Calculated properties

Task: estimate the r2SCAN meta-GGA result for intermetallic AgAu₉In₂ in P4/mmm.
Answer: elastic constant C11 146 GPa, elastic constant C12 126 GPa, elastic constant C13 125 GPa, elastic constant C33 142 GPa, elastic constant C44 19.9 GPa and elastic constant C66 19.5 GPa

Q: What does r2SCAN+rVV10 give for SrSn3Sb4 in Pnma?
A: The elastic constant C44 is 21.7 GPa, the elastic constant C55 is 23.6 GPa and the elastic constant C66 is 28.3 GPa.